{"formula": "amorphous InGaZnO4 (a-InGaZnO4)", "case": "In atom (neighbours O at 2.07, 2.12, 2.15 and 2.28 Å; H at 1.89 Å; nearest metal Ga at 3.14 Å; 1.89 Å from the defect) at interstitial H (charge -1; as H on metal; nearest metals In at 1.9 Å, In at 2.0 Å, Ga at 3.2 Å, Ga at 3.3 Å and Ga at 3.4 Å)", "xc": "DFT-r2SCAN", "remark": "not checked against measurements; a learned potential made the glass; usually not the lowest form at this charge; includes a lasting rearrangement of the glass; without the cell's charged background, about 0.2 eV higher per unit of positive charge; with the core hole its sign may differ", "initial-state In 1s binding energy relative to the average for indium in the defect-free film [eV]": 0.40, "initial-state In 1s core-level shift (CLS) from the same atom's binding energy in the pristine structure [eV]": 0.15}